Calculated properties

| Formula | Symmetry | System | Method | Result | lab value |
|---|---|---|---|---|---|
| AlRu2La2 | P4/mbm | - | r2SCAN | V/N 22 Å³ per atom | - |
| (001)-oriented Ni2NaSi2 surface | I4/mmm | different surface termination, without spin polarization | r2SCAN | γ_surf 1.0 J m⁻² | - |
| RhMgF6 | R-3 | - | r2SCAN | V/N 12 Å³ per atom | - |
| ordered ScGa0.5Al0.5O3 | P-6m2 | - | r2SCAN+rVV10 | V/N 11 Å³ per atom | - |
| Heusler Ni2MgSb | - | - | r2SCAN | mass density 7.67 g/cm3; energy relative to competing phases 127 meV/atom; cohesive energy 3.59 eV per atom; electronic density of states at the Fermi level N(E_F) 0.39 per eV per atom | - |
| CuInSnS4 | Imma | - | r2SCAN+rVV10 | mass density 4.91 g/cm3; energy relative to competing phases -27 meV/atom; cohesive energy 3.83 eV per atom | CuInSnS4 (cubic, Fd-3m): density = 4.86 g/cm³ (direct density measurement) |
| Ga22Pt4Ir7Li11 | C2/m | - | a learned potential, quasi-harmonic to first order, on a structure that the potential relaxed and DFT didn't | average linear thermal expansion coefficient at 300 K (machine-learning potential) 13.6 ppm/°C; average linear CTE (300–1000 K, MLIP) 14.4 ppm/°C; MLIP-predicted mode-averaged Gruneisen parameter at T = 300 K 1.92; thermal pressure coefficient at 300 K from a machine-learning potential 5.24 MPa/K | - |
| Bi2YO4F | R-3m | - | HSE06+D3 | net magnetization 0.0 Bohr magnetons per atom | - |